formula & space group & case & method & remark & lowest stable charge [e] \\
\hline
rhombohedral YOF & - & C$_\text{Y}$ center & DD-RSH-CAM & the carriers may be the host's own; a charge may not be stable; this method missed its lab check & -5 \\
Al$_{4}$Sb$_{3}$As & P$\bar{4}$3m & H$_\text{Sb}$ center, ordered alloy & DD-RSH-CAM & a charge may not be stable; a further charge may be stable & -2 \\
Zn$_{4}$SeS$_{3}$ & P$\bar{4}$3m & As$_\text{Zn}$ center, ordered alloy & HSE06 hybrid DFT & - & -1 \\
Aurivillius-phase SrBi$_{2}$Ta$_{2}$O$_{9}$ & Cmc2$_{1}$ & Mn$_\text{i}$ center & r2SCAN with HSE06 band edges & a lower state may be missing; a further charge may be stable & 0.00 \\
hexagonal MoTe$_{2}$ & - & Pb$_\text{Mo}$ center & HSE06 hybrid DFT & a charge may not be stable & -2 \\
Mg$_{3}$CdTe$_{4}$ & P$\bar{4}$3m & As$_\text{Te}$ center, ordered alloy & DD-RSH-CAM & a further charge may be stable; this method missed its lab check & -1 \\
α-GeTe & R3m & interstitial Al & r2SCAN+rVV10 with HSE06 band edges & a lower state may be missing; the guest may have taken a host atom's site; this method missed its lab check & -1 \\
zinc-blende AlP & F$\bar{4}$3m & Gd$_\text{Al}$ center & DD-RSH-CAM & - & 0.00 \\